Simulation summary

rev-vdW-DF2 gives Al(CH₃)I on Mo(111) (remark: some starts fell apart, so it may be short-lived) a shortest bond from adsorbate Al to surface Mo of 2.65 Å, a shortest bond from adsorbate C to surface Mo of 2.29 Å, a shortest bond from adsorbate I to surface Mo of 2.79 Å, a Al-C bond length within the adsorbate of 2.19 Å, a longest C-H bond length within the adsorbate of 1.12 Å and a Al-I bond length within the adsorbate of 2.84 Å.